DFT results

PBE predicts that cubic perovskite NiKF₃ ((001)-plane biaxial strain: -0.75%) (remark: not the ground state) has a lowest optical phonon frequency at Γ (imaginary shown as negative) of 128.8 cm-1.
vdW-DF-C09 predicts that CuCo₇ [#12] (uniaxial strain ε = -1% along [001]) has a calculated band-gap energy of 0.00 eV.
PBE predicts that Ti₂LaNaO₆ [#38] ((010)-plane biaxial strain: -2.4%) (remark: doubtful) has an electron effective mass m* of 0.58 mₑ.
PBE gives Mg3N2O8 [P21/c] an electron effective mass m* of 0.51 mₑ.